When the recoil ejection of AlCl from the surface of initially clean Al(110) surface with Cl at a coverage of 13.3 × 10¹⁴ cm⁻² (kick along the outward normal to the group fragment of 1 Al and 1 Cl as a whole with ligands that it shared with its neighbours, which has 6 Al-Al and 1 Cl-Al bonds to the surface and whose Al lies 5.69 Å below the highest atom, 0.90 nm² cell at 0 K) is calculated with DFT (r2SCAN), the mean length of its Al–Al bonds with the surface prior to the kick is 2.76 angstrom, the Cl–Al bond length to the surface before the recoil is 2.23 angstrom, the intragroup Al-Cl bond length before the kick is 2.36 angstrom, the group Bader charge q_Bader before recoil is -0.54 e, the Bader partial charge on the recoil aluminum atom before it is kicked is 0.31 e and the mean partial charge from Bader analysis on the aluminum attached to it before momentum transfer is 0.43 e.